formula	symmetry	method	formation energy [eV per atom]	expt.
rhombohedral AlFe3Ti2	R-3m, rhombohedral	PBEsol	-0.36	-
monoclinic In3ScSe6	P21/m, monoclinic	r²SCAN+rVV10	-0.97	-
Mg2Ta2O5	P-1	r²SCAN	-2.77	-
orthorhombic Cu2O6RhTi	Pnn2, orthorhombic	r²SCAN	-1.50	-
monoclinic In7Si	P21/m, monoclinic	PBEsol	0.04	-
tetragonal V2O5 (vanadium pentoxide)	P4/nmm, tetragonal	r²SCAN+U+rVV10	-2.27	V2O5 (Pmmn): formation enthalpy = -370.6 kcal/mol (298.15 K)
beta-silver bismuth selenide	-	r²SCAN+rVV10	-0.33	AgBiSe2 (P-3m1): formation enthalpy = -94.1 kJ/mol, or -0.244 eV/atom (298 K, EMF)
tetragonal InSn2V9	P42/mmc, tetragonal	r²SCAN	-0.09	-